Simulation summary

Q: What does r²SCAN give for AuGaLa2 [P4/mmm]?
A: The imaginary part of the interband dielectric function at 0.5 eV is 35, the imaginary part of the interband dielectric function at 0.75 eV is 34, the imaginary part of the interband dielectric function at 1 eV is 37, the imaginary part of the interband dielectric function at 1.25 eV is 44, the imaginary part of the interband dielectric function at 1.5 eV is 31 and the imaginary part of the interband dielectric function at 2 eV is 19.

Q: What does r²SCAN give for Co4Si7Zr4 [I4/mmm]?
A: The imaginary part of the interband dielectric function at 3 eV is 15 and the imaginary part of the interband dielectric function at 5 eV is 12.

Task: estimate the r²SCAN result for Dy4MgRh [F-43m].
Answer: imaginary part of the interband dielectric function at 0.5 eV 88, imaginary part of the interband dielectric function at 0.75 eV 47, imaginary part of the interband dielectric function at 1 eV 39, imaginary part of the interband dielectric function at 1.25 eV 27, imaginary part of the interband dielectric function at 1.5 eV 19 and imaginary part of the interband dielectric function at 2 eV 19

Q: What does r²SCAN give for Al3Ca2Pt4Si [P-4m2]?
A: The imaginary part of the interband dielectric function at 0.5 eV is 91, the imaginary part of the interband dielectric function at 0.75 eV is 52, the imaginary part of the interband dielectric function at 1 eV is 53, the imaginary part of the interband dielectric function at 1.25 eV is 45, the imaginary part of the interband dielectric function at 1.5 eV is 30 and the imaginary part of the interband dielectric function at 2 eV is 13.